{"formula": "CaAuScSe3", "sg": "#11", "case": "holes in the valence band", "xc": "r2SCAN+SOC", "remark": "The undoped crystal's own electrons and holes change the coefficient by 10 μV/K or more up to 10¹⁹ per cm³ at 300 K, up to 10²⁰ at 600 K and up to 10²⁰ at 900 K, and the second set's often at heavier doping and lower temperature too. Those values hang on the gap, and on giving electrons and holes the same relaxation time. r2SCAN usually makes a gap too narrow. HSE06 gives these bands a gap of 0.18 eV", "S (300 K, doping 1e+18 cm⁻³) [μV/K]": 35, "S (300 K, doping 1e+19 cm⁻³) [μV/K]": 74, "S (300 K, doping 1e+20 cm⁻³) [μV/K]": 92, "S (300 K, doping 1e+21 cm⁻³) [μV/K]": 2}
{"formula": "K5CuSb2", "sg": "#166", "case": "conduction electrons", "xc": "r2SCAN+SOC", "S (300 K, doping 1e+18 cm⁻³) [μV/K]": -306, "S (300 K, doping 1e+19 cm⁻³) [μV/K]": -133, "S (300 K, doping 1e+20 cm⁻³) [μV/K]": -91, "S (300 K, doping 1e+21 cm⁻³) [μV/K]": -49}
{"formula": "Cu2CdGeTeSe3", "sg": "#8", "case": "conduction electrons", "xc": "HSE06+SOC", "S (300 K, doping 1e+18 cm⁻³) [μV/K]": -198, "S (300 K, doping 1e+19 cm⁻³) [μV/K]": -78, "S (300 K, doping 1e+20 cm⁻³) [μV/K]": -43}
{"formula": "YSiTe3", "sg": "#162", "case": "conduction electrons", "xc": "HSE06+SOC", "S (300 K, doping 1e+18 cm⁻³) [μV/K]": -489, "S (300 K, doping 1e+19 cm⁻³) [μV/K]": -295, "S (300 K, doping 1e+20 cm⁻³) [μV/K]": -129, "S (300 K, doping 1e+21 cm⁻³) [μV/K]": -30}
{"formula": "Bi4O7", "sg": "#2", "case": "conduction electrons", "xc": "HSE06+SOC", "S (300 K, doping 1e+18 cm⁻³) [μV/K]": -535, "S (300 K, doping 1e+19 cm⁻³) [μV/K]": -337, "S (300 K, doping 1e+20 cm⁻³) [μV/K]": -150, "S (300 K, doping 1e+21 cm⁻³) [μV/K]": -32}
{"formula": "BaMg2Hf2O7", "sg": "I4/mmm", "case": "holes", "xc": "HSE06+SOC", "S (300 K, doping 1e+18 cm⁻³) [μV/K]": 649, "S (300 K, doping 1e+19 cm⁻³) [μV/K]": 451, "S (300 K, doping 1e+20 cm⁻³) [μV/K]": 256, "S (300 K, doping 1e+21 cm⁻³) [μV/K]": 79}
{"formula": "CuScTiS4", "sg": "#74", "case": "conduction electrons", "xc": "HSE06+SOC", "S (300 K, doping 1e+18 cm⁻³) [μV/K]": -347, "S (300 K, doping 1e+19 cm⁻³) [μV/K]": -170, "S (300 K, doping 1e+20 cm⁻³) [μV/K]": -69, "S (300 K, doping 1e+21 cm⁻³) [μV/K]": -38}
{"formula": "double perovskite Cs2NaErCl6", "case": "conduction electrons", "xc": "HSE06", "S (300 K, doping 1e+18 cm⁻³) [μV/K]": -638, "S (300 K, doping 1e+19 cm⁻³) [μV/K]": -441, "S (300 K, doping 1e+20 cm⁻³) [μV/K]": -248, "S (300 K, doping 1e+21 cm⁻³) [μV/K]": -94}